r²SCAN+rVV10 with the gap of HSE06, with independent particles gives CuAsSe2 (space group Pnma) (gap: HSE06, wavelength: 2000, height: 310) a largest principal refractive index at 2000 nm of 4.58.